| Formula | Space group | Case | Theory | Remark | Result |
|---|---|---|---|---|---|
| surface-fluorinated monoclinic HfO2(001) bearing 7.6 bridging fluorine atoms per square nanometer | - | surface Hf atom (bonded to 4 O, 2 F and H, and to B of the adsorbate; 1.0 Å below the adsorbate-free surface's top heavy atom) beside reacted B2H6 (rearranged), θ = 0.95 nm⁻² | r²SCAN on r²SCAN+rVV10 geometries | one of several forms of this termination; the surface is metastable, as it has a lower form; other products may be lower | ground-state q_Bader(Hf) 2.67 e; atoms-in-molecules (AIM) charge on Hf with the core vacancy present and its charge counted 2.80 e |
| hafnium silicate (HfSiO4) | I41/amd, #141 | nitrogen–titanium defect pair (NO–TiHf), charge -1, atom: Hf with 7 O at 2.10 to 2.30 Å and 1 N at 2.25 Å, 2.2 Å from the defect | r2SCAN | - | Hf Bader charge q (ground state) 2.70 e; change in Hf Bader charge relative to the perfect crystal -0.04 e |